Simulation summary

crystal, space group, functional, net moment [μB/atom]
Ba2Mg2WSb2O12, C2/m, DFT-r2SCAN, 0.00
PTaTc2, Fm-3m, DFT-PBE, 0.00
KBa2Cu3P3, P-6m2, DFT-PBEsol, 0.00
NaTl2GaSb2, Ibam, r2SCAN+rVV10, 0.00